Calculated properties

CsCl-type RbI (Pm-3m)
functional: HSE06
net spin moment: 0.00 μ_B/atom

Lu₂O₂IBr (P2₁/m)
functional: HSEsol
computed minimum direct band gap: 4.43 eV
computed band gap in the presence of spin-orbit coupling: 4.33 eV
mass per unit volume: 6.56 g/cm³
E_compound − E_competing phases: 46 meV per atom

Zr₂Hg₃Ge₂Te₂ (I4/mmm)
functional: r2SCAN
net spin moment: 0.00 μ_B/atom

Ra₂LaSbO₆ (Fm-3m)
functional: r2SCAN
mass per unit volume: 8.05 g/cm³
E_compound − E_competing phases: -99 meV per atom
E_coh per atom: 5.46 eV/atom